Computed values

Compound; Case; Method; Remark; Maximum local spin moment [μB]
thortveitite-type Sc2Si2O7; substitutional Cr impurity at the Si site, 1/8 substitution; GGA-PBEsol; doubtful: two programs disagree under PBEsol; 1.537